Computed values

With DFT-HSE06, we obtain for tetragonal CoIn$_6$NiPd$_4$ (I4/mmm) a DOS within ~0.4 eV of E$_F$ of 0.237 states/eV per atom, a spin polarization P close to the Fermi level of -3.37 % and a maximum spin magnetic moment on a single atom of 1.912 μB.